Computed values

We ran DFT (r2SCAN) on CuGeAsS in Pmm2 and found that its ρ is 4.98 g/cm^3, its atomization energy per atom is 3.55 eV per atom and its density of states at the Fermi level is 0.198 per eV per atom.